Computed values

| compound | symmetry | theory | result |
|---|---|---|---|
| ZnSn2SiO5 | P-1 | r2SCAN+rVV10 | magnetic moment 0.0 μB/atom |
| SrRhAl | I4/mmm | r²SCAN | volume 27 Å³/atom |
| NaZnAs | Pnma | r²SCAN | magnetic moment 0.0 μB/atom |
| MgHfAl | P-6 | r²SCAN | formation energy -0.3 eV/atom |